amorphous HfO2 with 6.7 OH per nm², reaction O-H* + HfCl4 → O-HfCl3* + HCl at a full inhibitor layer of CF3C2H4SH (bound by CF3C2H4SH + OH* → C3H4SF3* + H2O; 3.3 per nm²), less one molecule per cell,, 1.19 nm² cell
functional: r2SCAN+rVV10
remark: one patch of a glass that a learned potential made
QTAIM charge of the reacting O atom at the transition state: -1.26 e
QTAIM charge of the reacting H atom at the transition state: 0.47 e
QTAIM charge of the reacting Hf atom at the transition state: 2.48 e
QTAIM charge of the reacting Cl atom at the transition state: -0.52 e

methylated amorphous SiO2 (a model of SiOCH), with 2.8 Si-CH3 and 1.4 OH per nm², carrying the product of O-H* + Ru(EtCp)(NC4H4) → O-Ru(EtCp)* + pyrrole, reaction Ru(EtCp)* + H2 → RuH(EtCp)* + H* (with that H on an atom that held the fragment), 1.45 nm² cell
functional: r2SCAN+rVV10
remark: one patch of a glass that a learned potential made; the reference surface relaxed to a lower form; the slab may have a lower form
QTAIM charge of the reacting O atom at the transition state: -1.46 e
QTAIM charge of the reacting Ru atom at the transition state: 0.69 e